Simulation summary

Q: What does TASK give for a near-interface O vacancy with incorporated NH in model 2 of the a-SiO₂/a-InGaZnO₄ stack (6.6 Å into the amorphous InGaZnO4 from interface 1) (remark: one site in one model; the glass itself may hold the carrier; the passivant doesn't stay bonded at the defect; the same calculation in HSE06 missed its lab check)?
A: The thermodynamic charge-state transition energy (+1/0) measured from the valence band top of amorphous InGaZnO₄ is 0.00 eV.

Task: estimate the HISS result for V_O with added S near the a-Al₂O₃/a-InGaZnO₄ interface (2.0 Å into the amorphous Al2O3 from interface 1) (remark: one site in one model; a metastable level in HSE06; the same calculation in HSE06 missed its lab check).
Answer: thermodynamic charge-state transition energy (+1/0) measured from the valence band top of amorphous InGaZnO₄ 1.59 eV

Task: estimate the r2SCAN result for oxygen vacancy (V_O) close to the interface between amorphous HfO₂ and amorphous InGaZnO₄ (6.4 Å into the amorphous InGaZnO4 from interface 1, at a site bonded to 1 Ga + 2 In + 1 Zn) (remark: one site in one model; a metastable level in HSE06; the glass itself may hold the carrier; the same calculation in HSE06 missed its lab check).
Answer: thermodynamic charge-state transition energy (+1/0) measured from the valence band top of amorphous InGaZnO₄ 1.15 eV